First-principles data

| Compound | Symmetry | System | Theory | Result | observed |
|---|---|---|---|---|---|
| HfZrPtSe6 | P3m1 | -1% biaxial strain in the (0001) plane | rVV10 | lowest q = 0 optical phonon frequency ν_opt (minus sign if imaginary) 20.33 cm-1 | - |
| ZrO2 | P42/nmc | -2% uniaxial strain along [001] | PBEsol | lowest q = 0 optical phonon frequency ν_opt (minus sign if imaginary) 135.9 cm-1; lattice thermal conductivity (κxx + κyy + κzz)/3 at 300 K 6.738 W/m-K; lattice thermal conductivity perpendicular to the c axis at 300 K 7.431 W/m-K; c-axis component of the lattice thermal conductivity tensor at 300 K 5.352 W/m-K; mean phonon thermal conductivity κph at 300 K, excluding phonon-isotope scattering 6.766 W/m-K | unstrained ZrO2 (tetragonal (Y-TZP), P42/nmc): thermal conductivity 3 W/(m K) (ceramic, yttria-stabilised); unstrained ZrO2 (tetragonal, P42/nmc): thermal conductivity 3 W/(m K) (ceramic, yttria-stabilised (Y-TZP)) |